Calculated properties

rock-salt RbBr (space group Fm-3m), -1% biaxial strain in the (001) plane
functional: DFT-PBEsol
hole effective mass (harmonic mean over directions): 1.292 m₀
elastic strain energy: 1.065 meV atom⁻¹
average in-plane normal stress (+ tensile, − compressive): -0.398 GPa

ordered GaSe0.5S0.5 (space group P6_3mc, #186), -1% (0001) biaxial strain
functional: BLYP+D3(BJ)
hole effective mass (harmonic mean over directions): 0.256 m₀
elastic strain energy: 1.570 meV atom⁻¹
average in-plane normal stress (+ tensile, − compressive): -1.113 GPa